compound, space group, system, method, volume [Å³ per atom]
TaCu2Ga3, P4/mmm, -, vdW-DF2, 16.9
Co4As4SeS3, R3, -, HSE, 14.6
Nb4V2CN, P-3m1, -, HSE, 14.3
Rb2Cu2HfS4, C222, +1.5% uniaxial strain along [001], LDA+U, 22.5